First-principles data

Compound  Symmetry  Theory  Remark  Formation energy from the elements [eV per atom]
1T-Sc2CCl2  P-3m1  LDA  doubtful: it includes the strain energy of another functional's geometry  -1.7
barium calcium niobium oxide Ba2CaNb3O9  Cmmm  r²SCAN  doubtful: it includes the strain energy of another functional's geometry  -3.1
yttrium scandium indium nitride Y2Sc2InN5  R3m  LDA  doubtful: it includes the strain energy of another functional's geometry  -1.9
barium zirconium titanium oxide Ba2ZrTiO6  P4/mmm  MS2  doubtful: it includes the strain energy of another functional's geometry  -3.4
Al2InAs2Sb  Cm  PBE  -  -0.3
Li4Cl3Br  P4/mmm  PBE  doubtful: it includes the strain energy of another functional's geometry  -1.5
magnesium zinc selenide MgZnSe2  P3m1  PET-MAD-S 1.6 (machine-learned potential)  -  -1.2
Nb4CN3  P-3m1  PBEsol  -  -1.1